DFT results

crystal & system & method & remark & result \\
\hline
α-cristobalite SiO$_{2}$(101) slab with single (Q3) silanols at a coverage of 4.9 nm⁻² & C atom (in C2H5Cl3Ta; bonded to 2 H, C and Ta) of the adsorbed product of the step O-TaCl4* + BEt3 → O-TaEtCl3* + BEt2Cl (earlier: TaCl5 binds at O-H and loses Cl as HCl), coverage 0.61 per nm² & PBEsol ΔSCF on r2SCAN+rVV10 geometries & its lab check passed, but had no case like this; the product may have lower forms & core-level C 1s binding energy (from the vacuum level of the adsorbate-free surface, calibrated to one measured line) 289.73 eV \\
Si(100)-(2×1), with one H on each dimer atom & reaction Si-H* + HfCp(OMe)3 → Si-Hf(C5H5)(OMe)2* + MeOH (HfCp(OMe)3 = (cyclopentadienyl)trimethoxohafnium), 1.18 nm² cell, gas at 10 Pa & transition-state theory on r2SCAN+rVV10 & this method missed its lab check on sticking probabilities; with estimated vibrations & log10 of the prefactor of the reaction from the adsorbed state in s⁻¹ (250 °C) 11.4; log10 of the rate constant of the reaction from the adsorbed state in s⁻¹ (250 °C) 0.3 \\
dissociation of adsorbed CH$_{3}$CH(CH$_{3}$)CH$_{3}$ into adsorbed CH$_{3}$C(CH$_{3}$)CH$_{3}$ and H on the N/Ti-terminated TiN(100) surface & - & rev-vdW-DF2 & this method missed its lab check & activation barrier from the adsorbed reactant 1.56 eV; energy of the transition state relative to the gas-phase reactant 1.15 eV \\
non-crystalline In-Zn oxide of metal composition In:Zn = 2:1 & In atom (with a share of the trapped electrons; neighbours O at 2.16, 2.16 and 2.18 Å; nearest metal Zn at 2.70 Å; 1.69 Å from the defect) at an O vacancy (charge 0; the missing O was bonded to 2 In and 2 Zn; nearest metals In at 1.7 Å, Zn at 2.2 Å, In at 2.4 Å, Zn at 2.6 Å and Zn at 3.3 Å) & LAK ΔSCF on r2SCAN geometries & not checked against measurements; a learned potential made the glass & core-level In 3d binding-energy shift (relative to its element's mean in the defect-free film) -0.14 eV \\
AlH2(iPr-amd) adsorbed on Cu(111) & iPr-amd: N,N'-diisopropylacetamidinate & optB88-vdW//rev-vdW-DF2 & the same calculation in rev-vdW-DF2 missed its lab check on binding energies; some starts fell apart, so it may be short-lived & harmonic free energy of adsorption at 10 Pa (200 °C) -0.41 eV; harmonic free energy of adsorption at 10 Pa (300 °C) -0.13 eV; harmonic free energy of adsorption at 10 Pa (400 °C) 0.15 eV \\
amorphous InGaZnO4 of low density (5.53 g/cm³) & O atom (bonded to 1 In, 1 Ga and 2 Zn at 1.84 to 2.23 Å), defect-free, quenched sample 4 & LAK on r2SCAN geometries & such values missed their lab check; a learned potential made the glass & quadrupole coupling C_Q of ¹⁷O -3.07 MHz \\
polar orthorhombic (Pca21) HfO2 with Zr on 50% of the cation sites, with the dopants filling adjacent cation planes in turn, normal to the polar phase's a axis & stress-free, Hf16Zr16O64 cell, lowest unconstrained path found for polarization reversal in 32 formula units & HSE06 on r2SCAN+rVV10 geometries & not checked against measurements & switching barrier 67.3 meV per formula unit \\
CH$_{2}$CNCH(a) → CHCNCH(a) + H(a) on the Ir(111) facet & - & harmonic transition-state theory on RPBE//rev-vdW-DF2 & - & log10 of the forward rate constant in s⁻¹ (200 °C) 8.9; log10 of the forward rate constant in s⁻¹ (300 °C) 9.7; log10 of the forward rate constant in s⁻¹ (400 °C) 10.2; log10 of the backward rate constant in s⁻¹ (300 °C, per site at unit coverages) 7.3 \\